DFT results

Within RPBE, Au segregant at the Σ11 (113)[1-10] STGB in fcc Cu (solute concentration at the boundary of 1 atom/0.85 nm²) (remark: only its sign in r2SCAN was checked against measurements) is found to have a solute-induced change in the work of separation per solute atom in the Rice-Wang model, lowest-energy site on either fracture surface (negative = embrittling) of -0.35 eV.